DFT results

DFT-r2SCAN gives Ir interstitial in a-La<sub>2</sub>O<sub>3</sub> (q = 0, average of the lowest-energy sites of the cells) (remark: this method missed its lab check; a learned potential made the glass; charge or spin leaves the guest in some cells) a distance from Ir to its nearest atom of 1.98 Å.

DFT-r2SCAN predicts that Ir interstitial in a-La<sub>2</sub>Si<sub>2</sub>O<sub>7</sub> (q = -1, average of the lowest-energy sites of the cells) (remark: this method missed its lab check; a learned potential made the glass) has a distance from Ir to its nearest atom of 2.04 Å.

DFT-PBEsol predicts that Ir on W's site at the 1/2⟨111⟩ 71° mixed dislocation in W (space group Im-3m) (Burgers vector 1/2⟨111⟩, line along ⟨111⟩, glide plane (110), one defect per 8.2 Å of line) has a distance from Ir to its nearest atom (in the bulk) of 2.75 Å and a Löwdin charge of Ir (in the bulk) of 0.31 e.